Calculated properties

We ran r2SCAN+rVV10 on a surface Ru atom (bonded to 6 Al and 4 Ru, and to 2 C and Co of the adsorbate; 0.3 Å above the adsorbate-free surface's top heavy atom; one of 2 alike) beside intact adsorbed CoCp2 on clean (110) surface of RuAl (coverage 1.00 per nm²) (remark: partly dissociated, with a bond stretched by over 18%; at best metastable, as a reacted form is lower) and found that its shortest bond length Ru-Al is 2.56 Å, its longest bond length Ru-Al is 2.83 Å, its shortest bond length Ru-Ru is 2.93 Å, its longest bond length Ru-Ru is 3.18 Å, its shortest bond length Ru-C (to the adsorbate) is 2.16 Å and its longest bond length Ru-C (to the adsorbate) is 2.34 Å.